DFT results

| formula | case | method | result |
|---|---|---|---|
| AlN | N_i–Zr_Al center, q = +1, S = 1/2, approximately C1 symmetry | HSE06 hybrid DFT | net spin on all the Al atoms 0.06 electrons; net spin on all the N atoms 0.95 electrons; net spin on all the Zr atoms -0.01 electrons |
| alpha-Al2O3 | Ru_Al center, q = 0, S = 1/2, approximately C3 symmetry | PBEsol on HSE06 geometries | net spin on all the Al atoms 0.02 electrons; net spin on all the O atoms 0.21 electrons; net spin on all the Ru atoms 0.77 electrons |